Calculated properties

At the PBEsol level, tetragonal ordered Sr0.5Ca0.5PbO3 [#121] (remark: doubtful: the gap is so narrow that the bands may be inverted) shows a mean electron mass of 0.16 electron masses.